Simulation summary

corundum-type In₂O₃ [R-3c, No. 167]
functional: PBEsol
formation energy from the elements: -1.7 eV per atom
expt.: formation enthalpy = -925.92 kJ/mol (α, 298 K)

Ba2P [R-3m], (10-11) surface, 11.7 Å film
functional: PBEsol
theoretical electronic band gap: 0.0 eV

AgBiAsI [R3m, No. 160]
functional: PBE
unit cell dimension a: 4.214 Å
lattice constant c: 22.89 Å

Al₂TaNbN₄O₂ [P1, No. 1]
functional: PBEsol
theoretical widest DOS gap near the Fermi level E_F: 2.777 eV
theoretical electronic gap between occupied and empty levels: 2.777 eV

4H-SnS2 [P63mc]
functional: LDA
mean atomic volume: 22 Å^3/atom

MoReS₄ [Pm, No. 6], isolated sheet, 2 layers
functional: r2SCAN+rVV10
E_vac − E_F: 4.6 eV

NiAs-type TiAs(11-20) surface, 5.4 Å film
functional: LDA
remark: doubtful: it includes the strain energy of another functional's geometry
specific surface energy: 1.8 J m-2

EuGe2-type CaSi₂
functional: r²SCAN
mean density of states in a window of roughly ±0.4 eV centred on E_F: 0.168 states/eV per atom